Calculated properties

Crystal & Symmetry & Functional & G_Hill [GPa] & Hill Young's modulus E_H [GPa] \\
\hline
PtPdIr2Si4 & #6 & PET-OMat-S (machine-learned potential) & 81.62 & 213.6 \\